First-principles data

Y2O3 in the amorphous state, one N2 molecule, lowest-energy solute site in one amorphous cell, centred 1.99 Å from the nearest atom of the solute-free host, minimum solute–host separation r(N–Y) = 2.56 Å / r²SCAN+rVV10 (remark: not checked against measurements; a learned potential made the glass; bonds of the glass change) / E_sol (vs. free gas, < 0 if bound): 0.09 eV / zero-point energy correction to the solution energy: 0.06 eV
rhombohedral LiNbO3 in R3c, Ba_Li center / r²SCAN / r_min(Ba–O), charge state q = +1: 2.38 Å / off-centre displacement of the Ba atom at charge +1: 0.58 Å
transition state of the gas-phase silylation Pt(CH3)3Cp + SiH4 → Pt(SiH3)(CH3)2Cp + CH4, step 1 of 2 along the singlet reaction coordinate / ωB97X-D3(BJ) / Pt-C bond length (bond that breaks during the reaction): 2.13 Å / Mayer bond order for the platinum–carbon bond that undergoes cleavage in the reaction: 0.84 / H-Si bond length (bond that breaks during the reaction): 1.74 Å / Mayer bond order for the hydrogen–silicon bond that undergoes cleavage in the reaction: 0.38 / Pt–Si distance (bond formed in the reaction): 2.42 Å / Mayer bond order for the platinum–silicon bond established in the course of the reaction: 0.64
gaseous SbMe2(OSiMe3), name: dimethyl(trimethylsiloxo)antimony / binary-encounter-Bethe (BEB) theory on Hartree-Fock orbitals with an ωB97M-V threshold (remark: not checked against measurements) / total ionisation cross section σ_ion for 70 eV electrons: 23.1 Å² / total ionisation cross section σ_ion for 100 eV electrons: 22.3 Å² / total ionisation cross section σ_ion for 200 eV electrons: 17.4 Å² / total ionisation cross section σ_ion for 500 eV electrons: 10.1 Å² / total ionisation cross section σ_ion for 1000 eV electrons: 6.08 Å²
C in Fd-3m, Mg_i center, [defect] = 1×10²⁰ cm⁻³, q = -2, ignoring scattering from mobile carriers / PBEsol (partly with r²SCAN force constants) + T-matrix and Boltzmann transport (remark: the same calculation in r2SCAN missed its lab check on dopants that give free carriers; from a small supercell, whose images affect the defect strongly) / ⟨τ_ph-def⁻¹⟩ at 4 THz: 2.4 ns⁻¹ / ⟨τ_ph-def⁻¹⟩ at 6 THz: 29 ns⁻¹ / ⟨τ_ph-def⁻¹⟩ at 8 THz: 330 ns⁻¹ / ⟨τ_ph-def⁻¹⟩ at 12 THz: 220 ns⁻¹ / ⟨τ_ph-def⁻¹⟩ at 16 THz: 220 ns⁻¹ / ⟨τ_ph-def⁻¹⟩ at 24 THz: 200 ns⁻¹
In:HfO2 in the antipolar Pbca phase, 6.25 cation% In, with compensating V_O on 1.56% of O sites, epitaxially strained to the (111) plane of the polar phase at -2% biaxial strain, in its own lowest-energy orientation, single Hf30In2O63 SQS / HSE06 on r²SCAN+rVV10 geometries (remark: not checked against measurements) / top of the occupied states relative to that of the polar orthorhombic Pca2_1 film, anion-aligned: -0.11 eV / E_CBM − E_CBM(polar Pca21 film), aligned at the anions: -0.09 eV
amorphous indium gallium oxide with an atomic In:Ga ratio of 1:2, O atom (bonded to 1 In and 2 Ga at 1.80 to 2.14 Å), melt-quench model no. 7, without defects / r²SCAN (remark: such values missed their lab check; a learned potential made the glass) / NQCC C_Q for ¹⁷O: 4.34 MHz / asymmetry η_Q of the quadrupole coupling tensor: 0.56
gaseous CF3SO3H, name: trifluoromethanesulfonic acid / binary-encounter-Bethe (BEB) theory on G0W0 levels//ωB97X-D3(BJ) (remark: not checked against measurements) / E(σ_max) for electron-impact ionization: 108 eV
La2Hf2O7 in the amorphous state, reaction La-O + HCl → La-Cl + H-O of one molecule with one La-O bond, attack at La in 8-fold O coordination, breaking a typical 2.55 Å bond to O, which has 1 Hf and 3 La nearest neighbors and bond angles of 101°, 111° and 115° with that bond / r²SCAN+rVV10 (remark: this method missed its lab check on reaction energies; a learned potential made the glass; other bonds change too; the search is unsure in glasses with a metal; the molecule falls apart with no barrier; the attacked bond doesn't fully break; includes a lasting rearrangement of the glass) / Gibbs free energy of reaction at 25 °C with each gas at 1 bar: 0.26 eV / Gibbs free energy of reaction at 400 °C with each gas at 1 bar: 0.83 eV / Gibbs free energy of reaction at 900 °C with each gas at 1 bar: 1.57 eV
gaseous Hf(SiH3)(NMe2)3, name: tris(dimethylamido)(silyl)hafnium / B2GP-PLYP-D3(BJ)//ωB97X-D3(BJ) (remark: not checked against measurements; the ion is at best metastable; a dipole-bound anion wouldn't show in this basis) / adiabatic electron affinity: -0.35 eV
amorphous gallium zinc oxide with an atomic Ga:Zn ratio of 1:2, O atom (bonded to 1 Ga and 3 Zn; 3.93 Å from the defect) at an O vacancy with one H 2.8 Å away (charge -1; as H on metal; the missing O was bonded to 3 Ga; the metals nearest to the vacant site are Ga at 1.5 Å, Ga at 1.6 Å, Ga at 2.5 Å, Zn at 3.3 Å and Zn at 3.7 Å) / r²SCAN (remark: such values missed their lab check; a learned potential made the glass; metals trap two of the electrons, and in HSE06 such forms are almost never as stable as charge +1) / NQCC C_Q for ¹⁷O: -2.41 MHz / asymmetry η_Q of the quadrupole coupling tensor: 0.56
HfAl2O5 in the amorphous state, reaction Hf-O + HCl → Hf-Cl + H-O of one molecule with one Hf-O bond, a single bond of length 2.3 Å selected for low TS energy, target Hf bound to 7 O, departing O bound to 2 Al plus 1 Hf at 99° and 128° from the bond / r²SCAN+rVV10 (remark: this method missed its lab check on reaction energies; a learned potential made the glass; other bonds change too; the search is unsure in glasses with a metal; the molecule falls apart with no barrier; the attacked bond doesn't fully break; includes a lasting rearrangement of the glass) / Gibbs free energy of reaction at 25 °C with each gas at 1 bar: 0.18 eV / Gibbs free energy of reaction at 400 °C with each gas at 1 bar: 0.78 eV / Gibbs free energy of reaction at 900 °C with each gas at 1 bar: 1.55 eV
baddeleyite-type HfO2, S_O-Nb_Hf pair, charge -1, spin 1, on the O site with 3 Hf at a mean 2.08 Å, about C1 symmetry, nucleus: S with 1 Nb at 2.34 Å, 3 Hf at 2.37 to 3.06 Å and 1 O at 2.69 Å, part of the defect, 2.34 Å from the atom with the most spin / PBEsol on HSE06 geometries (remark: the isotropic part lacks core polarization) / isotropic ³³S hyperfine constant: -4.21 MHz / b(³³S) [A∥ = a + 2b]: -0.81 MHz
A-type La2O3, lanthanum-site vanadium, spin magnetic moments of 0 and 1 μB in charge states +2 and +1, respectively / HISS (remark: such values missed their lab check) / vertical transition energy for radiative electron capture, initial charge state +2: 1.81 eV / vertical optical ionization energy, electron to the conduction band, initial charge state +1: 4.84 eV
amorphous indium zinc oxide with an atomic In:Zn ratio of 1:2, O atom (of those within 4 Å) whose 1s level changes most at an O vacancy holding one H (charge -1; with two electrons trapped on metals) / LAK ΔSCF on r²SCAN geometries (remark: not checked against measurements; a learned potential made the glass; without the cell's charged background, about 0.2 eV higher per unit of positive charge; most sites may ionize in a larger cell; some sites include a lasting rearrangement of the glass; most sites are probably less stable than at charge +1) / mean shift in O 1s core-electron binding energy (ΔCEBE) across 24 sites, measured from the oxygen average in the defect-free film: -0.24 eV / O 1s core-level binding energy shift relative to the O average in the defect-free film (minimum over 24 sites): -1.05 eV / O 1s core-level binding energy shift relative to the O average in the defect-free film (maximum over 24 sites): 0.44 eV / site-averaged oxygen 1s core-electron binding energy shift (ΔCEBE) for the 3 sites bonded to 2 indium and 1 zinc atoms, relative to the oxygen mean in the defect-free film: -0.75 eV / site-averaged oxygen 1s core-electron binding energy shift (ΔCEBE) for the 7 sites bonded to 2 indium and 2 zinc atoms, relative to the oxygen mean in the defect-free film: 0.05 eV / site-averaged oxygen 1s core-electron binding energy shift (ΔCEBE) for the 6 sites bonded to 1 indium and 3 zinc atoms, relative to the oxygen mean in the defect-free film: -0.16 eV
first intermediate in the aqueous cleavage of the Si-O bond of Si(OH)2F-OSi(OH)3 (a cluster model of SiO2) by water, 2 further explicit waters, in pure water, associative path; at this point: adduct / B3LYP-D4/C-PCM / r(Si–O_leaving): 1.644 Å
bare GaN(10-10), ordered monolayer of the carboxylic acid C7H5F9O2 (R-COOH → RCOO* + H*, R = 1H,1H,2H,2H-perfluorohexyl, H* on a surface anion), 2.43 molecules per nm², 2 per cell / rev-vdW-DF2 (remark: this kind of calculation missed its lab check) / ML thickness (top atom of uncoated substrate to top atom of film, leaving out H): 7.3 Å
a-Si:H with C_H = 10 at.% (simulation cell: H12Si108), reaction Si-Si + CH3OH → Si-OCH3 + H-Si of one molecule with one Si-Si bond, representative site, bond length 2.38 Å, first shell of attacked Si: 4 Si, first shell of leaving Si: 4 Si at 96°, 110°, 131° to the bond / rev-vdW-DF2 on r²SCAN+rVV10 geometries (remark: barely checked against measurements; a learned potential made the glass; other bonds change too; probably about 0.2 eV too low, to judge by coupled cluster on molecules; the highest of 2 saddles) / reaction barrier measured from the molecule's most stable state beside the bond: 2.66 eV
2H-MoTe2 (P63/mmc) with Nb on 2% of the Mo sites (2.6×10²⁰ cm⁻³), bulk layered crystal, periodic array of neutral dopants, at the undoped r2SCAN+rVV10 lattice, site symmetry -6m2 / r²SCAN+rVV10 (remark: not checked against measurements) / average distance from Nb to its nearest neighbors: 2.768 Å / displacement of the Nb atom from its ideal lattice site: 0.00 Å / average nearest-neighbor distance of the replaced atom in the undoped crystal: 2.722 Å
amorphous indium gallium oxide with an atomic In:Ga ratio of 2:1, In atom (bonded to 5 O at 2.07 to 2.19 Å), melt-quench model no. 6, without defects / HSE06 on r²SCAN geometries (remark: such values missed their lab check, which had only other elements; a learned potential made the glass) / C_Q (e²qQ/h) of ¹¹⁵In: -213 MHz
single S atom on free-standing monolayer 1H-WSe2 with two Se vacancies, one per face, as close together as possible / HSE06-D3(BJ) on r²SCAN+rVV10 geometries (remark: r2SCAN+rVV10 missed the one such barrier measured; bonds of the sheet break open; partly strain, at r2SCAN+rVV10's lattice constant) / TS energy for crossing the sheet (free-atom reference): -4.44 eV / relative energy of the penetration transition state, pristine-sheet adatom reference: -2.70 eV
Si(111)–OH at 100% coverage of the Si atop sites, band of the O-H stretch of OH bonded to Si (8 modes per cell) at the reacting site before the step O-H* + HfCl4 → O-HfCl3* + HCl, in-plane cell area of 1.2 nm² / GGA-PBEsol (remark: not checked against measurements; an idealized termination) / absolute IR intensity A per cell (E-field perpendicular to the surface): 120 km/mol
α-quartz SiO2 in P3221, F on O's site next to Hf on Si's site, charge 0, spin 1/2, about C1 symmetry, nucleus: O with 2 Si at 1.62 Å, 1.62 Å from the atom with the most spin, the lower in isotropic coupling's size of 2 such / HSE (remark: this charge is never the stable one) / isotropic hyperfine interaction with the oxygen-17 nucleus: -43.9 MHz / electron–nuclear dipolar coupling constant T for ¹⁷O (A∥ = A_iso + 2T): -4.08 MHz / oxygen-17 quadrupole coupling constant (QCC): -5.56 MHz / asymmetry of the EFG tensor: 0.24 / net spin within the atom's Voronoi cell: 0.028 electrons / net s-electron spin within the atom's projector augmented-wave sphere: 0.005 electrons
half-OH, half-H terminated Ge(100)-(2×1) surface (one of each per dimer, every OH on the same side of the row) with Cl in place of 2.3 OH per nm², removal of one surface atom as GeCl(g), surface area of 1.28 nm² per cell / HSE06//r²SCAN+rVV10 (remark: not checked against measurements; an upper bound) / lowest removal energy found among the sites, with any ligands supplied by the surface: 4.65 eV
palladium adatom on ruthenium (10-10) / transition-state theory on r²SCAN+rVV10 with PBEsol's prefactor (remark: this method missed its lab check on barriers; the slab's magnetism may be an artefact) / per-path rate constant for hopping in the direction with the second-lowest barrier at 25 °C: 1.3e-08 s⁻¹ / per-path rate constant for hopping in the direction with the second-lowest barrier at 100 °C: 0.00015 s⁻¹ / per-path rate constant for hopping in the direction with the second-lowest barrier at 250 °C: 6.4 s⁻¹ / per-path rate constant for hopping in the direction with the second-lowest barrier at 400 °C: 2300 s⁻¹
gaseous YCl2(NHtBu), name: (tert-butylamido)dichloroyttrium / G0W0@ωB97X-D3(BJ)//ωB97X-D3(BJ) (remark: not checked against measurements) / binding energy of the occupied level numbered 7 from the HOMO, degenerate sets counted once: 12.2 eV / binding energy of the occupied level numbered 8 from the HOMO, degenerate sets counted once: 12.5 eV / binding energy of the occupied level numbered 9 from the HOMO, degenerate sets counted once: 13.5 eV / binding energy of the occupied level numbered 10 from the HOMO, degenerate sets counted once: 13.5 eV / binding energy of the occupied level numbered 11 from the HOMO, degenerate sets counted once: 14.1 eV / binding energy of the occupied level numbered 12 from the HOMO, degenerate sets counted once: 14.4 eV
α-Al2O3 in R-3c, Zn_Al-C_Al pair, charge +1, spin 1/2, about C1 symmetry, nucleus: O with 4 Al at 1.84 to 1.98 Å, 2.63 Å from the atom with the most spin / HSE / ¹⁷O A-tensor eigenvalue of smallest magnitude: 1.96 MHz / ¹⁷O principal hyperfine coupling constant (middle by magnitude): 2.00 MHz / largest-magnitude principal value of the ¹⁷O hyperfine tensor: -9.54 MHz / core-polarization contribution to the ¹⁷O isotropic hyperfine coupling constant: 2.84 MHz
adsorbed I atom on the Si-terminated (011) surface of PtSi (cell axes b < a < c) carrying 15.8 preadsorbed Si per nm², in-plane cell area 1.58 nm² / rev-vdW-DF2 (remark: the surface itself rearranges; the layer rearranges into a lower form than its reference; the search may have missed a lower arrangement of the layer) / d_min(I–Si), adsorbate I to surface Si: 2.48 Å
beta-Ga2O3 in C2/m, Br on O's site, on the O site with 3 Ga neighbours at a mean 1.91 Å, net spin 0 μB at charge +3 and 1 μB at charge +2 / HSE (remark: one charge is never the lowest (negative U); the host also self-traps holes; from an extrapolated curve; such barriers missed their lab check, and real ones can be far lower) / Marcus-theory energy barrier to hole capture, initial charge +2: 0.34 eV
CoSi2, open [11-2] step on the (111) surface, fluorite structure, unreconstructed, terraces terminated by a complete Si-Co-Si trilayer, single-layer step, from vicinal (597) with terrace width 13.2 Å, third most stable edge termination in PBEsol at mid-range chemical potentials, lowest-coordinated atom 4-fold Co, Si deficit of 1 per period relative to bulk plus terraces / RPBE on rescaled PBEsol geometries (remark: the same calculation in r2SCAN+rVV10 missed its lab check) / E_step per period (μ halfway between the pure-element limits): 1698 meV / step energy per unit length at chemical potentials midway between the pure-element limits: 257.5 meV/Å / step formation energy per period in the Co-rich limit (μ_Co of pure Co): 1380 meV / step formation energy per period in the Si-rich limit (μ_Si of pure Si): 2016 meV
gas-phase dissociative ionization e⁻ + YCl3(NMe3) → YCl2(NMe3) + Cl⁺ + 2 e⁻ / PBE0-D3(BJ)//ωB97X-D3(BJ) (remark: not checked against measurements) / thermodynamic threshold energy at 0 K: 18.64 eV
polar Pca2₁ ZrO2 containing Nd on 6.25% of cation sites together with compensating O-site vacancies on 1.56% of O sites, epitaxially strained to the (001) plane of the polar phase at -2% biaxial strain, in its own lowest-energy orientation, single Zr30Nd2O63 SQS / HSE06 on r²SCAN+rVV10 geometries (remark: not checked against measurements; 4f levels left out) / top of the occupied states relative to that of the polar orthorhombic Pca2_1 film, anion-aligned: -0.06 eV / E_CBM − E_CBM(polar Pca21 film), aligned at the anions: -0.05 eV